Q: What does r²SCAN+rVV10 give for a single Cu adatom on the Mo_0.75Bi_0.25 top layer of Mo(110) (remark: not checked against measurements; the added element's arrangement is assumed)?
A: The minimum activation energy for surface diffusion by hopping is 0.773 eV and the Ea (exchange mechanism, adatom with surface atom) is 1.194 eV.

Q: What does RPBE give for a single Mo adatom on the Co_0.75Ir_0.25 top layer of Co(0001) (remark: not checked against measurements; functionals disagree on its spin; the added element's arrangement is assumed)?
A: The minimum activation energy for surface diffusion by hopping is 0.400 eV.

Q: What does RPBE give for a single Mo adatom on the W_0.75Zr_0.25 top layer of W(110) (remark: not checked against measurements; the added element's arrangement is assumed)?
A: The minimum activation energy for surface diffusion by hopping is 2.055 eV.

Task: estimate the RPBE result for a single Ir adatom on Ir(111) with Ge in a quarter of its top layer (remark: not checked against measurements; the adatom is metastable, as it's lower once it enters or rearranges the surface; the adatom is partly embedded, or the surface buckles under it; the added element's arrangement is assumed).
Answer: minimum activation energy for surface diffusion by hopping 0.470 eV and Ea (exchange mechanism, adatom with surface atom) 0.185 eV

Task: estimate the PBEsol result for a single W adatom on Ru(0001) with a quarter monolayer of Cl (remark: not checked against measurements; the adatom is metastable, as it's lower once it enters or rearranges the surface; it has partly or wholly broken a bond of the surface; the added element's arrangement is assumed).
Answer: minimum activation energy for surface diffusion by hopping 1.034 eV

Q: What does PBEsol give for one Ni atom adsorbed on two epitaxial Ni monolayers constrained to the in-plane lattice of their Cu(100) substrate (remark: not checked against measurements; the added element's arrangement is assumed)?
A: The minimum activation energy for surface diffusion by hopping is 0.819 eV and the Ea (exchange mechanism, adatom with surface atom) is 0.752 eV.

Q: What does RPBE give for a single Rh adatom on Rh(111) with 1.5% in-plane biaxial tension (remark: not checked against measurements; functionals disagree on its spin)?
A: The minimum activation energy for surface diffusion by hopping is 0.159 eV.

Q: What does r²SCAN+rVV10 give for a single Cu adatom on the Ta_0.75Ga_0.25 top layer of Ta(110) (remark: not checked against measurements; a lower route may have been missed; the added element's arrangement is assumed)?
A: The minimum activation energy for surface diffusion by hopping is 0.557 eV.